{"formula": "Fr4RbBr5", "sg": "Immm", "case": "(010) surface, 10.9 Å film", "xc": "HSE", "surface energy [J/m2]": 0.08}
{"formula": "Zn4Al(0001) surface", "sg": "No. 166", "case": "10.9 Å thick", "xc": "HSE", "remark": "doubtful: it includes the strain energy of another functional's geometry", "surface energy [J/m2]": 0.49}
{"formula": "Rb2TiCl4Br2(100) surface", "sg": "No. 139", "case": "14.3 Å thick", "xc": "HSE", "surface energy [J/m2]": 0.08}
{"formula": "LaInAl", "sg": "No. 157", "case": "neutral v_{In}, 27 atoms per supercell", "xc": "HISS", "density of states within about 0.4 eV of the Fermi level [states/eV per atom]": 0.472}
{"formula": "MgZn2SSe2", "sg": "I-4m2", "case": "neutral Se vacancy, 54-atom cell, from the pure elements", "xc": "DFT-LDA", "remark": "doubtful: it includes the strain energy of another functional's geometry", "defect formation energy [eV]": 4.14}
{"formula": "Rh4Cu5", "sg": "No. 139", "case": "neutral Cu_{Rh}, 27 atoms per supercell", "xc": "r2SCAN+rVV10+SOC", "density of states within about 0.4 eV of the Fermi level [states/eV per atom]": 0.992}
{"formula": "Zr2BiAs", "sg": "No. 194", "case": "Cd_{Bi}, 1-in-8 replacement", "xc": "HSE", "density of states within about 0.4 eV of the Fermi level [states/eV per atom]": 0.348}
{"formula": "FrZnAs(11-20) surface", "sg": "No. 187", "case": "10.6 Å thick", "xc": "HSE", "mean distance to the nearest neighbour [Å]": 2.798, "distance between the film's outermost nuclei [Å]": 9.925, "shortest distance between two atoms [Å]": 2.312}
{"formula": "Sn3Se4", "sg": "C2/m", "xc": "optB86b-vdW", "density of states within about 0.2 eV of the Fermi level [states/eV per atom]": 0.410}
{"formula": "NiCu4(101) surface", "sg": "No. 139", "case": "9.9 Å thick", "xc": "vdW-DF2", "remark": "doubtful: it includes the strain energy of another functional's geometry", "surface energy [J/m2]": 1.16}
{"formula": "TlNO2(10-10) surface", "sg": "No. 152", "case": "15.9 Å thick", "xc": "MS1", "remark": "doubtful: the cells may differ in a second way, such as a distortion that only some of them made, so their differences needn't come from the stated change", "ionization energy [eV]": 5.40}
{"formula": "CrCo5", "sg": "No. 12", "xc": "PBEsol+DMFT", "largest lasting moment of a d shell in the paramagnet [μB]": 0.460, "largest instantaneous moment of a d shell [μB]": 2.095, "mass enhancement of the quasiparticles": 1.710}